Task: estimate the transition-state theory on r²SCAN+rVV10 result for tricarbonyl(trimethylenemethane)ruthenium adsorbed on a full inhibitor layer of butyltrihydroxysilane (bound by Si(nBu)(OH)3 → SiC4H11O3* + H*; 2.8 per nm²), less one molecule per cell, on methyl-functionalized amorphous SiO<sub>2</sub> (model of SiOCH) with 2.8 Si-CH<sub>3</sub>/nm² and 1.4 OH/nm² (supercell area of 1.45 nm²) (remark: not checked against measurements; one patch of a glass that a learned potential made; the slab may have a lower form; with estimated vibrations).
Answer: Arrhenius activation energy of molecular desorption (250 °C) 0.70 eV, log10 of the prefactor of molecular desorption in s⁻¹ (250 °C) 17.6, log10 of the rate constant of molecular desorption in s⁻¹ (150 °C) 9.2, log10 of the rate constant of molecular desorption in s⁻¹ (250 °C) 10.8 and log10 of the rate constant of molecular desorption in s⁻¹ (350 °C) 11.9

Q: What does transition-state theory on rev-vdW-DF2//r²SCAN+rVV10 give for bis(cyclopentadienyl)dimethylhafnium adsorbed on a full inhibitor layer of acetic acid (bound by AcOH + NH2* → C2H3O2* + NH3; 4.3 per nm²), less one molecule per cell, on amorphous Si<sub>3</sub>N<sub>4</sub> with surface densities of 4.3 NH<sub>2</sub> and 4.3 NH per nm² (supercell area of 1.16 nm²) (remark: not checked against measurements; one patch of a glass that a learned potential made; the slab has a lower form; with estimated vibrations)?
A: The Arrhenius activation energy of molecular desorption (250 °C) is 0.69 eV, the log10 of the rate constant of molecular desorption in s⁻¹ (150 °C) is 9.5, the log10 of the rate constant of molecular desorption in s⁻¹ (250 °C) is 11.1 and the log10 of the rate constant of molecular desorption in s⁻¹ (350 °C) is 12.2.

Q: What does transition-state theory on optB88-vdW//r²SCAN+rVV10 give for Hf(NO3)4 adsorbed on a full inhibitor layer of (dimethylamino)trimethylsilane (bound by SiMe3(NMe2) → SiC5H14N* + ½ H2; 1.9 per nm²), less one molecule per cell, on clean ruthenium (0001) surface (supercell area of 1.57 nm²) (remark: not checked against measurements; with estimated vibrations)?
A: The Arrhenius activation energy of molecular desorption (250 °C) is 2.54 eV, the log10 of the rate constant of molecular desorption in s⁻¹ (150 °C) is -11.4, the log10 of the rate constant of molecular desorption in s⁻¹ (250 °C) is -5.6 and the log10 of the rate constant of molecular desorption in s⁻¹ (350 °C) is -1.7.